Calculated properties

At the RPBE on rescaled rev-vdW-DF2 geometries level, the NbSi<sub>2</sub>(10-12) slab with one Ge atom substituted at the Nb site 1.2 Å below its Si-terminated surface (Ge displaced from the lattice site after relaxation) (remark: the same calculation in rev-vdW-DF2 missed its lab check on pure metals) shows a substitution energy (Ge taken from solid Ge, Nb returned to solid Nb) of 2.18 eV and a segregation energy (from the like site 4.1 Å deep, negative if this site is favored) of -2.12 eV.

At the HSE06-D3(BJ)//r2SCAN+rVV10 with a ωB97M-V cluster correction level, the etch step (*O)3SiF + H2(g) → (*O)2SiHF + *OH (H2 breaking the Si-O back bond) on α-cristobalite SiO<sub>2</sub>(101) slab terminated by 4.9 single Si–OH groups per nm² of surface (cell area 1.63 nm²) (remark: r2SCAN+rVV10 missed its lab check on barriers) shows an activation barrier (from the adsorbed state) of 2.65 eV, a transition-state energy (relative to the separated reactants) of 2.58 eV and a reverse barrier of 1.17 eV.

At the r2SCAN level, the Nb<sub>Hf</sub> defect in baddeleyite-type hafnium oxide (net magnetization 1 μB (q = 0), 2 μB (q = -1)) (remark: from an extrapolated curve; such barriers missed their lab check, and real ones can be far lower) shows a classical capture barrier from the configuration-coordinate curves (electron capture at charge 0) of 0.00 eV.

At the RPBE//rev-vdW-DF2 level, SiH<sub>2</sub>I<sub>2</sub>* dissociation into SiH<sub>2</sub>I* and I* on the Si-terminated (112) surface of tetragonal MoSi<sub>2</sub> with 12.1 preadsorbed O atoms per nm² (supercell area of 1.24 nm²) (remark: the layer has a lower arrangement that the search missed; the barrier may be too high, as the path starts above the reactants' lowest state; the surface itself rearranges; the layer rearranges into a higher form than its reference, and a lower one may exist; may include a further rebuilding of the surface) shows an energy of the transition state relative to the gas-phase reactant of 3.85 eV.

According to CCSD(T)//ωB97X-D3(BJ), gaseous GaI3 (name: gallium triiodide) (remark: not checked against measurements; probably a little low, as the bonds to iodine come out too short) has a vertical electron affinity of 0.85 eV and an anion vertical detachment energy of 2.94 eV.

At the PBEsol on r2SCAN+rVV10 geometries level, polar orthorhombic Pca2₁ HfO<sub>2</sub> with Al on an Hf site paired with a vacant O site at the 180° domain wall on (010) (Pbca-type DW (tetragonal-mode reversal, no polar-layer shift), charge state +1, complex at (0, 0, 0) and (0.25, -0.25, 0.25) of the nonpolar parent, 3-coordinate O site, 53 Å² of DW per complex) (remark: not checked against measurements; uncorrected for its images' field, which can attract the wall) shows a binding energy to the wall (positive if they attract) of -0.003 eV and a size of its energy difference between the two domains of 0.272 eV.

At the ωB97M-V//PBE0-D3(BJ) level, gaseous Cu(Me-amd)2 (Me-amd: N,N'-dimethylacetamidinato) shows a ground-state spin multiplicity of 2.

At the r2SCAN + SOC + Boltzmann transport with a constant relaxation time level, L12 PdCu3 (Pm-3m) (r2SCAN structure) (remark: the same calculation in r2SCAN missed its lab check on Hall coefficients for a constant mean free path) shows an ordinary weak-field Hall coefficient at 295 K (negative if electron-like) of -0.917 ×10⁻¹⁰ m³/C.

According to rev-vdW-DF2, XeF2 adsorbed on bare Mo(110) (coverage 0.89 per nm², reacted: split into Xe (on Mo) and 2 × F (on Mo), 2 Xe-F bonds opened) has a shortest bond from adsorbate F to surface Mo of 2.14 Å.

According to LAK on r2SCAN geometries, an In atom (bonded to 4 O; 3.78 Å from the defect) at interstitial H (charge -1; as a hydroxyl; nearest metals Zn at 2.5 Å, Zn at 2.5 Å, Zn at 2.7 Å, Zn at 3.2 Å and Zn at 3.6 Å) in amorphous InGaZnO<sub>4</sub> with a low mass density of 5.53 g cm⁻³ (remark: such values missed their lab check, which had only other elements; a learned potential made the glass; it may ionize in a larger cell; metals trap two of the electrons, and in HSE06 such forms are almost never as stable as charge +1; includes a lasting rearrangement of the glass) has a quadrupole coupling C_Q of ¹¹⁵In of -195 MHz.

According to r2SCAN, NiAl(110)/SiO<sub>2</sub>(0001) coincidence interface (α-quartz, O-terminated), Ti on Al site (substituting at the Al site of greatest compression, areal density one solute per 1.74 nm², 15:8 cell matching, rotation angle 30°, SiO<sub>2</sub> in-plane strains of 2.9% and 0.8%) (remark: not checked against measurements; an idealized interface, with no sites tried inside the SiO2; the partner has distorted) has a segregation energy from a substitutional site in bulk NiAl (negative if bound) of -0.72 eV.

At the r2SCAN level, an N dangling-bond defect (two Si back bonds) near the nitrogen-incorporated SiO<sub>2</sub>/Si(001) interface (1.9 Å into the amorphous SiO2 from interface 2, total charge +1, reaction: N-H + H on an anion → bare N + H2) (remark: one path at one site in one model; only H's modes are counted; not checked against measurements) shows a zero-point correction to the forward barrier (with hydrogen) of -0.360 eV, a zero-point correction to the forward barrier (with deuterium) of -0.255 eV, a zero-point correction to the reverse barrier (with hydrogen) of -0.060 eV, a zero-point correction to the reverse barrier (with deuterium) of -0.042 eV, a zero-point correction to the reaction energy (with hydrogen) of -0.301 eV and a zero-point correction to the reaction energy (with deuterium) of -0.213 eV.

At the transition-state theory on rev-vdW-DF2//r2SCAN+rVV10 (no better than guessing on published processes) level, the initial uptake of (cyclopentadienyl)tris(dimethylamido)hafnium after the inhibitor butanoic acid (100 Pa; a full layer wherever it stays) on clean Ru(0001) vs. amorphous HfO<sub>2</sub> with 6.7 OH/nm² (precursor pressure of 10 Pa) (remark: this method missed its lab check on sticking probabilities; first steps on ideal surfaces, not a film's selectivity; one patch of a glass that a learned potential made; this approach missed its lab check on selectivity; uptake on HfO2 may be too low; uptake on Ru(0001) is rough) shows a log10 of the uptake rate on Ru(0001) over that on HfO2 (150 °C) of -22.4.

According to PBEsol, monoclinic (P21/c) HfO2 with N on 3.12% of the anion sites and F on 3.12% of the anion sites (stress-free, Hf32O60N2F2 cell) (remark: not checked against measurements) has a shortest edge of the pseudocubic cell of 5.112 Å, a middle edge of the pseudocubic cell of 5.174 Å and a longest edge of the pseudocubic cell of 5.281 Å.

At the r2SCAN + SOC level, anti-CdI2-type tantalum hemicarbide (r2SCAN-optimized geometry) shows a product ρλ of resistivity and mean free path (constant mean free path, along a) of 34.3 ×10⁻¹⁶ Ω m², a product ρλ of resistivity and mean free path (constant mean free path, along c) of 25.1 ×10⁻¹⁶ Ω m² and a product ρλ of resistivity and mean free path (constant mean free path, from the conductivity's mean over directions) of 30.6 ×10⁻¹⁶ Ω m².

At the ωB97M-V//ωB97X-D3(BJ) level, the gas-phase dissociation CF3Br⁻ → CF2Br⁻ + F (remark: not checked against measurements) shows a dissociation energy at 0 K of 3.71 eV.

According to ωB97M(2)//PBE0-D3(BJ), the gas-phase reaction Ga(Me-amd) → Ga + Me-amd (Me-amd: N,N'-dimethylacetamidinato) (remark: not checked against measurements) has a bond dissociation enthalpy at 298 K of 359.5 kJ/mol.

According to PBEsol, the polar Pca2₁ phase of Hf<sub>0.5</sub>Zr<sub>0.5</sub>O<sub>2</sub> with 6.25 cat.% Y and compensating vacancies on 1.56% of O sites (coherent with the (111) plane of the polar phase at +2% biaxial strain, in its own most stable orientation, one SQS supercell (Hf<sub>15</sub>Zr<sub>15</sub>Y<sub>2</sub>O<sub>63</sub>)) (remark: not checked against measurements) has a shortest edge of the pseudocubic cell of 5.093 Å, a middle edge of the pseudocubic cell of 5.118 Å and a longest edge of the pseudocubic cell of 5.292 Å.

At the RPBE + Boltzmann transport level, ScNi<sub>2</sub>Si<sub>2</sub> (I4/mmm, no. 139) (remark: the same calculation in r2SCAN missed its lab check) shows a phonon-limited resistivity at 373 K (along a) of 28.1 μΩ cm, a phonon-limited resistivity at 373 K (along c) of 14.6 μΩ cm and a phonon-limited resistivity at 373 K (averaged over directions) of 21.5 μΩ cm.

At the r2SCAN-D4//ωB97X-D3(BJ) level, dissociative electron ionisation of an isolated LuF<sub>3</sub> molecule giving neutral LuF<sub>2</sub>, F⁺ and 2 outgoing electrons (remark: not checked against measurements) shows a thermochemical threshold energy at 0 K of 23.95 eV.

At the r2SCAN-D4//ωB97X-D3(BJ) level, Li(OAc)(g) + e⁻ → Li(g) + OAc⁻(g) (remark: not checked against measurements) shows a thermochemical threshold energy at 0 K of 1.91 eV.

At the r2SCAN+rVV10 level, Ta(NMe2)5 adsorbed on 4H-SiC(0001), with one H on each top Si atom (undissociated, 1.02 molecules/nm²) shows a net Bader charge on the adsorbate of -0.02 e and a vacuum level shift on adsorption of -0.31 eV.

According to HSE06, regular network Al-O bond near the interface of a-Al<sub>2</sub>O<sub>3</sub> with an a-HfO<sub>2</sub> overlayer (0.3 Å into the amorphous Al2O3 from interface 2, total charge 0, reaction: Al-O + H2O → Al-OH + H-O) (remark: one path at one site in one model; not checked against measurements) has an energy of the initial state relative to the neutral site alone and H2O in the gas of 0.32 eV, an energy of the transition state relative to the neutral site alone and H2O in the gas of 1.14 eV and an energy of the final state relative to the neutral site alone and H2O in the gas of 1.06 eV.

At the r2SCAN+rVV10 level, the ligand transfer O* + SF4 → O-SF3* + F*, which hands F to a top Sn atom (originally bonded to 5 O) on clean rutile SnO<sub>2</sub>(110) surface (1.29 nm² supercell) (remark: sensitive to the slab's thickness) shows a zero-point correction to the reaction energy (from the separated reactants to the product) of 0.03 eV.

At the r2SCAN+rVV10//rev-vdW-DF2 level, OH/RhAl(110), Al/Rh-terminated surface (supercell area of 1.01 nm²) (remark: not checked against measurements; the surface itself rearranges) shows a mean formation energy per adsorbate (9.9 per nm², against H2O(g) and H2(g)) of -0.77 eV, a mean formation energy per adsorbate (11.9 per nm², against H2O(g) and H2(g)) of -0.77 eV and a mean formation energy per adsorbate (13.8 per nm², against H2O(g) and H2(g)) of -0.76 eV.

At the HSE06 level, the Pt<sub>i</sub> defect in β-silicon nitride (charge +1, spin 1/2, about Ci symmetry, nucleus: Pt with 6 N at 2.40 to 2.67 Å, part of the defect and with the most spin) (remark: transition-metal guests' couplings missed their lab check; the orbital term is left out, and may be large) shows an axial ¹⁹⁵Pt hyperfine coupling b (A∥ = a + 2b) of -274 MHz.

According to PBE0-D3(BJ), the gas-phase reaction TaO(OMe)3 → TaO(OMe)2 + OMe (remark: not checked against measurements) has a bond dissociation enthalpy at 298 K of 458.0 kJ/mol and a reaction entropy at 298 K and 1 bar of 185 J/(mol K).

At the transition-state theory on optB88-vdW//r2SCAN+rVV10 level, the reaction O-H* + MoCl5 → O-MoCl4* + HCl at a full inhibitor layer of trimethoxy(propyl)silane (bound by Si(nPr)(OMe)3 + H* → SiC5H13O2* + CH4O; 1.8 per nm²), less one molecule per cell, on TiN(111), with a full layer of O in the places of the next N, and H on one O in three (1.62 nm² cell, gas at 10 Pa) (remark: not checked against measurements; each molecule is taken to wait as the bound ion; with estimated vibrations) shows a log10 of the reverse rate constant in s⁻¹ (400 °C) of 12.6, a Arrhenius activation energy of desorption of the gaseous product (400 °C) of 0.66 eV, a log10 of the rate constant of desorption of the gaseous product in s⁻¹ (400 °C) of 9.7 and a log10 of the reaction probability per collision (400 °C) of 0.0.

According to r2SCAN-D4//PBE0-D3(BJ), the gas-phase reaction MoOF4 + NH3 → MoOF3(NH2) + HF (remark: not checked against measurements) has a reaction enthalpy at 298 K of 58.3 kJ/mol.

At the r2SCAN+rVV10//rev-vdW-DF2 level, Al(N(CH3)2)2(Me-amd) adsorbed on Al/Co-terminated CoAl(110) (Me-amd: N,N'-dimethylacetamidinate) (remark: the same calculation in rev-vdW-DF2 missed its lab check on binding energies; the slab's lower magnetic state isn't used) shows a harmonic free energy of adsorption at 10 Pa (200 °C) of -0.66 eV, a harmonic free energy of adsorption at 10 Pa (300 °C) of -0.29 eV and a harmonic free energy of adsorption at 10 Pa (400 °C) of 0.08 eV.

At the PBE0-D3(BJ)/SMD//B3LYP-D4 level, the reaction Si(OSiH<sub>3</sub>)F<sub>2</sub>-OSiH<sub>3</sub> + HF + HCl (aq, Si-O cleavage, SiO<sub>2</sub> cluster model) (3 additional explicit water molecules, 1 M preassociated etchant, associative pathway) (remark: this method missed its lab check) shows a Gibbs energy of the product complex relative to the separated reactants (25 °C) of 38.1 kJ/mol.

At the r2SCAN level, gallium nitride (P6<sub>3</sub>mc, no. 186) (wurtzite phase, under uniaxial tensile stress in the [2-1-13] direction) shows a true tensile stress (at 15% tensile strain) of 33.5 GPa, a true tensile stress (at 17.5% tensile strain) of 36.4 GPa, a true tensile stress (at 20% tensile strain) of 37.6 GPa, a true tensile stress (at 21.2% tensile strain) of 37.0 GPa and a true tensile stress (at 22.5% tensile strain) of 24.0 GPa.